Computed values

Calculations on Ba₂Cu₂F₂STe in P4mm with r²SCAN shifted to the HSE06 gap yield a refractive index at 589 nm (E ⊥ c) of 2.57 and a RI at 589 nm (along c) of 2.38.